Task: estimate the HISS result for InZnHf2 (110) (space group #123) (8.5 Å thick film) (remark: doubtful: it includes the strain energy of another functional's geometry).
Answer: γ_surf 1.6 J/m^2

Q: What does PET-OMat-S (machine-learned potential) give for tungsten digermanide (001) (space group #62) (17.1 Å thick film)?
A: The γ_surf is 2.0 J/m^2.

Task: estimate the EAM (force field) result for Co4Fe5 (110) (space group #139) (11.9 Å thick film).
Answer: γ_surf 1.7 J/m^2

Q: What does r2SCAN give for Pt3SrSi2 (10-10) (space group #194) (7.2 Å thick film)?
A: The γ_surf is 1.5 J/m^2.

Task: estimate the PBEsol result for TaCs2Br6 (110) (space group #225) (11.3 Å thick film).
Answer: γ_surf 0.1 J/m^2

Task: estimate the vdW-DF3-opt2 result for Zn3Zr2 (001) (space group #63) (8.4 Å thick film) (remark: doubtful: it includes the strain energy of another functional's geometry).
Answer: γ_surf 1.8 J/m^2

Q: What does HISS give for Hf4Sb2AsP (11-20) (space group #164) (5.7 Å thick film) (remark: doubtful: it includes the strain energy of another functional's geometry)?
A: The γ_surf is 1.6 J/m^2.

Q: What does PBEsol give for InCu (10-10) (space group #191) (6.1 Å thick film)?
A: The γ_surf is 1.0 J/m^2.

Q: What does r2SCAN give for Y3Ge2Si2 (001) (space group #12) (13.4 Å thick film)?
A: The γ_surf is 1.0 J/m^2.

Q: What does PET-OMAD-S (machine-learned potential) give for AlAg2Y3 (110) (space group #123) (7.5 Å thick film)?
A: The γ_surf is 1.0 J/m^2.

Q: What does r2SCAN-L give for Co5Se8 (001) (space group #216) (14.5 Å thick film) (remark: doubtful: it includes the strain energy of another functional's geometry)?
A: The γ_surf is 0.4 J/m^2.

Q: What does PBEsol give for Zn2Pd8Pt (100) (space group #12) (6.7 Å thick film)?
A: The γ_surf is 2.0 J/m^2.